Computed values

compound	space group	method	result
Ti3Ta3N	Fd-3m	r2SCAN meta-GGA	nearest neighbours (Ti–N) 2.23 Å; nearest neighbours (Ta–Ta) 2.65 Å
Ca₃Pd₄Zn₂	No. 12	r2SCAN meta-GGA	unscreened plasma energy of free electrons 4.72 eV; least unscreened plasma energy over polarisations 3.84 eV; lowest plasmon 7.33 eV; plasmonic quality −ε1/ε2 at 633 nm 0.50; sunlight absorbed by an opaque piece 37 %; daylight through a 10 nm film 42 %
BrFOPb₂	No. 67	r2SCAN meta-GGA	electrons per atom (filled shells, Br 4p) 5.5; band centre from the valence band top (filled shells, Br 4p) -1.45 eV; electrons per atom (filled shells, F 2p) 5.6; band centre from the valence band top (filled shells, F 2p) -3.83 eV
IrLa₂Sr	No. 160	r2SCAN meta-GGA	nearest neighbours (La–Ir) 2.87 Å; nearest neighbours (Sr–Sr) 4.26 Å
Zr5Ga2Ge	I4/mcm	r2SCAN meta-GGA	mean Bader basin volume (Zr) 17.9 Å³; mean Bader basin volume (Ga) 22.6 Å³; mean Bader basin volume (Ge) 27.1 Å³
C₁₀H₄CuN₅O₂	No. 2	r²SCAN+rVV10	distance to the next valence band 0.23 eV
O₁₂RuTl₂W₃	No. 12	HSE06 hybrid DFT	calculated band gap 1.33 eV
Ag₅Y₆	No. 71	r2SCAN meta-GGA	mean Bader charge (Y) 1.51 e; mean Bader charge (Ag) -1.81 e
BiBr₆KTl₂	No. 146	r²SCAN shifted to the HSE06 gap with spin–orbit coupling	refractive index at 589 nm (across c) 2.23; refractive index at 589 nm (along c) 2.19
Cl₁₂Hg₂KNp₃	No. 12	r²SCAN+U	formation energy -1.85 eV/atom
Dion–Jacobson phase CsNb₃O₁₀Sr₂	-	r2SCAN meta-GGA	mean electron effective mass 0.46 m_e
Cu₄Na₂S₃	No. 12	r2SCAN meta-GGA	mean Bader basin volume (Na) 9.1 Å³; mean Bader basin volume (Cu) 12.7 Å³; mean Bader basin volume (S) 26.0 Å³
Ga₄RhSr	No. 51	r2SCAN meta-GGA	volume 19.4 Å³/atom
Ta5Nb5W2	C2/m	r2SCAN meta-GGA	interband ε2 (0.5 eV) 122; interband ε2 (0.75 eV) 50; interband ε2 (1 eV) 20; interband ε2 (1.25 eV) 14; interband ε2 (1.5 eV) 13; interband ε2 (2 eV) 16
CmIr₃P	No. 107	r2SCAN meta-GGA	permittivity at 633 nm (ε1) 0.24; permittivity at 633 nm (ε2) 22
Ni₈Zn	No. 139	r2SCAN meta-GGA	site moments (Zn) -0.04 μB
Al₈Mn₄U	No. 139	r2SCAN meta-GGA	interband ε2 (3 eV) 15; interband ε2 (5 eV) 11
spinel Fe₂MgO₄	-	r²SCAN+U	mean electron effective mass 2.50 m_e
B2 AuLu	No. 221	r2SCAN meta-GGA	absorption of a small sphere in water (400 to 700 nm) 34 μm²/μm³; absorption of a small sphere in water (700 to 1350 nm) 3.4 μm²/μm³
Li2TlVSe4	I-42m	r²SCAN+rVV10	field gradient Vzz (V) -1.79 ×10²¹ V/m²; field gradient's asymmetry (V) 0.00; quadrupole coupling size (V) 2.26 MHz; highest NQR line (V) 0.483 MHz; field gradient Vzz (Se) -4.23 ×10²¹ V/m²; field gradient's asymmetry (Se) 0.33
CeCs₂F₆	No. 164	r2SCAN meta-GGA	energy above hull 0.0 meV/atom; cohesive energy 4.79 eV/atom; density 4.62 g/cm³
H₇MoRb₃	No. 42	HSE06 hybrid DFT	calculated band gap 3.24 eV
Na2Li2ZnTeO6	C2	r2SCAN meta-GGA	electron density of states mass 0.46 m_e; effective density of conduction states at 300 K 7.8e+18 per cm³; distance to the next conduction band 3.75 eV; hole mass 6.5 m_e; hole density of states mass 11 m_e; effective density of valence states at 300 K 8.9e+20 per cm³
SSiTe	No. 14	r²SCAN+rVV10	elastic constant (C46) -7.0 GPa